[PBEsol on HSE06 geometries] β-silicon carbide, iridium substitutional on silicon (Ir_Si), 3C polytype, charge 0, spin 1/2, about Cs symmetry, nucleus: Si with 4 C at 1.88 to 1.91 Å, 3.1 Å from the atom with the most spin (remark: probably depends on the cell's size): net spin within the atom's Voronoi cell = 0.007 electrons